First-principles data

When 1T-hafnium diselenide (P = 6 GPa) is calculated with rev-vdW-DF2 (remark: without LO-TO splitting), the highest-frequency Γ mode without LO–TO splitting is 232 1/cm. When Ti2Se (P63/mmc) (on the lattice of Ti2S) is calculated with HISS (remark: without LO-TO splitting), the highest-frequency Γ mode without LO–TO splitting is 410 1/cm.